Calculated properties

We ran GAM on Hf4InAl [Cmmm] and found that its formation energy is -0.18 eV per atom.
When Nb2Ni2GeSi [Pmc21] is calculated with OFR2 (remark: doubtful: it includes the strain energy of another functional's geometry), the formation energy is -0.63 eV per atom.
We ran DFT (r2SCAN) on La5CoSn [P4/mmm] (-3.6% biaxial strain in the (001) plane) and found that its volume is 28.7 Å³ per atom.
When CaFeOS [Cmc21] (in the CaCoOS lattice) is calculated with PBEsol+DMFT, the largest lasting moment of a d shell in the paramagnet is 3.741 μB and the largest instantaneous moment of a d shell is 3.779 μB.
When In4PAsSb2 [Fmm2] is calculated with SCAN, the calculated band gap is 0.00 eV.
When Co2PtNi2Al5 [I4mm] is calculated with MACE-MPA-0 (machine-learned potential), the formation energy is -0.68 eV per atom.
We ran r²SCAN+rVV10 on barium tetragermanate [P321] (+1.6% biaxial (11-20) strain at constant perpendicular cell length) and found that its energy relative to the unstrained cell is 4.889 meV/atom and its mean in-plane stress, positive in tension is 3.613 GPa.
When AuAg [I41/amd] (started as I41/amd) is calculated with BEEF-vdW, the elastic Debye temperature is 170.6 K.
We ran TASK on LaY4ScO9 [Cm] (remark: doubtful) and found that its hole mass (harmonic mean over directions) is 3.688 m_e.
We ran DFT (r2SCAN) on IrCu5 [R32] and found that its lattice constant a is 4.451 Å, its lattice constant c is 12.67 Å, its density is 11.69 g/cm³, its mean distance to the nearest neighbour is 2.569 Å, its shortest distance from Ir to its first shell of neighbours is 2.570 Å and its longest distance from Ir to its first shell of neighbours is 2.581 Å.
We ran DFT (r2SCAN) on InSc4N5 [I4/m] and found that its electron effective mass is 0.52 electron masses.
We ran DFT (r2SCAN) on YGe3 [Cmcm] (+2% biaxial strain in the (100) plane, other dimensions held) and found that its mean distance to the nearest neighbour is 2.637 Å, its shortest distance from Y to its first shell of neighbours is 3.011 Å and its longest distance from Y to its first shell of neighbours is 3.302 Å.
We ran DFT (r2SCAN) on AuAgSn4 [R-3m] and found that its density is 8.511 g/cm³ and its mean distance to the nearest neighbour is 2.907 Å.
When TiNb3Co8 [P3m1] is calculated with DFT (r2SCAN) (remark: doubtful), the magnetic moment is 0.77 μB per atom.
We ran DFT-PBEsol on AuSn2Bi [P21/m] and found that its shortest distance from Au to another atom is 2.891 Å.
When PdPt3Se8 [R-3] is calculated with hybrid DFT (HSE06), the calculated band gap is 0.00 eV.
We ran hybrid DFT (HSE06) on Sr2Zn7Al [P-4m2] and found that its density of states within about 0.2 eV of the Fermi level is 0.428 states/eV per atom.
We ran r²SCAN+D3(BJ) on ReMo3S2Se4Te2 [P3m1] (remark: doubtful: it includes the strain energy of another functional's geometry) and found that its formation energy is -0.57 eV per atom.
When Y4PtGa3 [Imm2] is calculated with hybrid DFT (HSE06), the density of states within about 0.2 eV of the Fermi level is 0.451 states/eV per atom.
We ran WC on Sc2WMo [P4mm] and found that its formation energy is 0.04 eV per atom.
We ran revTPSS on Mn2AgSnTe4 [I-42m] and found that its magnetic moment is 0.00 μB per atom.
We ran mBEEF on cesium hexachlorotantalate [C2/m] (remark: doubtful) and found that its hole mass (harmonic mean over directions) is 3.163 m_e.
We ran GW (G₀W₀@PBEsol) on xenon tetrafluoride [I4/m] (P = 4 GPa) and found that its calculated band gap is 6.63 eV.
When Pd2Ni [I4/mmm] (AFM, alternating (001) planes) is calculated with DFT (r2SCAN), the volume is 13.6 Å³ per atom.